{"formula": "WC", "sg": "P63mc", "case": "+3.6% biaxial strain in the (0001) plane", "xc": "rSCAN", "calculated band gap [eV]": 0.00, "lab value": "unstrained WC (P-6m2): band gap = 0 eV (a metal, no gap)"}
{"formula": "In₂O₃ (indium sesquioxide)", "sg": "C2/m", "xc": "HSE06 hybrid DFT", "calculated band gap [eV]": 2.50, "lab value": "In2O3 (bixbyite): optical gap = 3.7 eV (onset of strong direct absorption, not the fundamental gap, optical absorption)"}
{"formula": "cubic barium titanium oxide", "sg": "Pm3̄m", "xc": "GW (G0W0 from PBEsol)", "calculated band gap [eV]": 3.15, "lab value": "band gap = 3.41 eV (thermal gap from high-temperature equilibrium conductivity (above 600 C), conductivity minimum vs PO2)"}
{"formula": "GaInAsSb", "sg": "Pmm2", "case": "with the lattice vectors of InGaPSb", "xc": "GGA-PBE", "calculated band gap [eV]": 0.00}